First-principles data

Q: What does PBEsol give for iridium monosilicide (Pnma) (MnP-type cell with c > a > b, [010] shear loading on (100), otherwise stress-free) (remark: the same calculation in r2SCAN missed its lab check)?
A: The ideal shear strength (first maximum of the true stress) is 11.2 GPa.

Q: What does RPBE give for CuAl2 (I4/mcm) (C16 structure, in shear on (110) along [001], other stresses relaxed) (remark: the same calculation in r2SCAN missed its lab check; in r2SCAN an instability sets in before the peak)?
A: The ideal shear strength (first maximum of the true stress) is 7.29 GPa.

Q: What does HSE06 on r2SCAN geometries give for Ga2O3 (R-3c) (corundum-type structure, in shear on (0001) along [1-100], other stresses relaxed) (remark: the same calculation in r2SCAN missed its lab check)?
A: The estimated ideal shear strength (ISS) at the peak strain from r2SCAN is 8.93 GPa.

Task: estimate the PBEsol result for GaSb (F-43m) (in shear on (110) along [001], other stresses relaxed) (remark: the same calculation in r2SCAN missed its lab check).
Answer: ideal shear strength (first maximum of the true stress) 7.77 GPa